formula; symmetry; theory; remark; mixing enthalpy with respect to Cm MgIn2Sb and Cm MgIn2As [meV per atom]
Mg4In8SbAs3; Cm; PBEsol; doubtful: the cell and its end members may not have kept one structure; 3.431